Computed values

Cr₄AlTe₈ in F4̄3m, no. 216
functional: SCAN+rVV10
density of states within about 0.4 eV of the Fermi level: 0.265 states/eV per atom
spin polarisation near the Fermi level: 50.95 %
largest spin moment on one atom: 3.299 μB

MgHf₂In₃ in Cmmm, no. 65
functional: r²SCAN+SOC
density of states within about 0.4 eV of the Fermi level: 0.350 states/eV per atom

CrPdPt2 in P4/mmm
functional: r2SCAN
density of states within about 0.4 eV of the Fermi level: 1.146 states/eV per atom
spin polarisation near the Fermi level: 43.75 %
largest spin moment on one atom: 3.241 μB
orbital moment of the most magnetic element: 0.065 μB
energy of mixing from CrPt3 and CrPd3 in the Pm-3m structure: -12.08 meV/atom

Ca₂Zn₄GeSi₃ in C222, no. 21, In substituting for Si (5-fold site), 1-in-9 replacement
functional: PBEsol
density of states within about 0.4 eV of the Fermi level: 0.209 states/eV per atom

Nb₂Cr in I4/mmm, no. 139, neutral H in an interstitial position, 27-atom supercell
functional: rVV10
density of states within about 0.4 eV of the Fermi level: 1.026 states/eV per atom

Ta₈Pt in Fmmm, no. 69, W substituting for Ta (next to 8 Ta), 1-in-32 replacement
functional: r2SCAN
density of states within about 0.4 eV of the Fermi level: 0.818 states/eV per atom

AgBi₂SbTe₄ in I4/mmm, no. 139
functional: PBEsol
density of states within about 0.4 eV of the Fermi level: 0.478 states/eV per atom
highest zone-centre vibration of the computed cell: 125.4 cm⁻¹

Au₂Al in I4₁/amd, no. 141, neutral H in an interstitial position, 30-atom supercell
functional: r2SCAN
density of states within about 0.4 eV of the Fermi level: 0.272 states/eV per atom